formula & symmetry & case & functional & remark & surface energy γ [J/m2] \\
\hline
LaCo$_{2}$ & P6/mmm & (11$\bar{2}$0) surface plane, 7.8 Å thick layer & DFT (PBEsol) & - & 1.7 \\
CoCuAl$_{3}$ & R3m & (11$\bar{2}$0) surface plane, 8.2 Å thick layer & DFT (r2SCAN) & doubtful & 1.2 \\
AgCuAl$_{2}$Te$_{4}$ & I$\bar{4}$2m & (1 0 0) surface plane, 9.1 Å thick layer & N12 & doubtful: it includes the strain energy of another functional's geometry & 0.7 \\
LuSeO$_{3}$F & P2$_{1}$/m & (0 1 0) surface plane, 10.3 Å thick layer & hybrid DFT (HSE06) & - & 0.4 \\
Ti$_{3}$Co$_{2}$ & P4/mmm & (1 1 0) surface plane, 8.3 Å thick layer & DFT (r2SCAN) & doubtful & 2.1 \\
Nb$_{4}$W$_{3}$Mo$_{2}$ & P$\bar{3}$m1 & (10$\bar{1}$0) surface plane, 11.7 Å thick layer & hybrid DFT (HSE06) & doubtful: it includes the strain energy of another functional's geometry & 3.4 \\
Y$_{3}$Au$_{2}$Ge$_{4}$ & C2/m & (0 0 1) surface plane, 16.0 Å thick layer & DFT (PBEsol) & - & 1.0 \\
Sc6IrCo5 & Cmmm & (010) surface, 13.1 Å film & DFT (PBEsol) & - & 2.0 \\
ScHfGe$_{4}$ & Amm2 & (0 1 0) surface plane, 3.8 Å thick layer & hybrid DFT (HSE06) & doubtful: it includes the strain energy of another functional's geometry & 1.4 \\
Zr$_{2}$Co$_{2}$Sn & Cmmm & (1 0 0) surface plane, 3.9 Å thick layer & DFT (LDA) & - & 2.2 \\
LaRh2B2N & I4/mmm & (100) surface, 9.7 Å film & DFT (r2SCAN) & - & 2.0 \\
ordered Ba$_{1.5}$Sr$_{1.5}$Mg & Immm & (1 0 0) surface plane, 8.9 Å thick layer & DFT (r2SCAN) & - & 0.4 \\
Y$_{2}$SSeH$_{2}$ & P$\bar{3}$m1 & (11$\bar{2}$0) surface plane, 7.5 Å thick layer & SG4 & doubtful: it includes the strain energy of another functional's geometry & 1.1 \\
MgAg$_{2}$TiS$_{4}$ & I$\bar{4}$ & (1 0 0) surface plane, 5.6 Å thick layer & PET-OMAD-S (machine-learned potential) & - & 0.4 \\
Ti$_{2}$CrZn & P4/mmm & (1 1 0) surface plane, 8.7 Å thick layer & hybrid DFT (HSE06) & doubtful: it includes the strain energy of another functional's geometry & 2.4 \\
Pd$_{4}$Cu$_{3}$In$_{2}$ & C2/m & (0 1 0) surface plane, 6.0 Å thick layer & PET-MAD-S 1.6 (machine-learned potential) & - & 1.4 \\
Zr3NbGa2C2 & P3m1 & (11-20) surface, 6.5 Å film & DFT (r2SCAN) & - & 2.1 \\
CaCu$_{8}$As$_{4}$ & I4/m & (1 0 1) surface plane, 3.6 Å thick layer & DFT (LDA) & doubtful: it includes the strain energy of another functional's geometry & 1.3 \\
BaAgCuSb$_{2}$ & P4/nmm & (1 0 0) surface plane, 9.4 Å thick layer & TM & doubtful: it includes the strain energy of another functional's geometry & 0.8 \\
Ba2PtCu & R3m & (11-20) surface, 6.7 Å film & hybrid DFT (HSE06) & doubtful: it includes the strain energy of another functional's geometry & 0.5 \\
BaPdSn & P2$_{1}$3 & (1 1 0) surface plane, 10.0 Å thick layer & AM05 & doubtful: it includes the strain energy of another functional's geometry & 0.8 \\
BaLa$_{2}$Zn$_{3}$ & P4/mmm & (1 0 1) surface plane, 14.3 Å thick layer & HISS & doubtful: it includes the strain energy of another functional's geometry & 0.9 \\
CaCoSi & P4/nmm & (1 0 0) surface plane, 9.7 Å thick layer & DFT (LDA) & doubtful: it includes the strain energy of another functional's geometry & 1.5 \\
Ca2CuF8 & C2/m & (100) surface, 8.9 Å film & PBEsol+D3(BJ) & doubtful: it includes the strain energy of another functional's geometry & 0.7 \\